Crystal & System & Theory & Remark & Equilibrium trap charge state with E_F at E_v of a-In₂O₃ [e] & Most stable charge state when E_F lies at the CBM of a-In₂O₃ [e] \\
\hline
Si on In's site near the interface of amorphous HfO2 on amorphous In2O3 & 3.1 Å into the amorphous In2O3 from interface 1 & HSE06 hybrid DFT & one site in one model; shallow levels aren't counted; includes a wider rearrangement of the stack & 3 & 1 \\